Formula; Functional; O_ads coverage [ML]
oxygen on a monolayer of Pt on Ru(0001), after 3 L of O2 at 350 K; kinetic Monte Carlo on PET-MAD (a learned potential); 0.41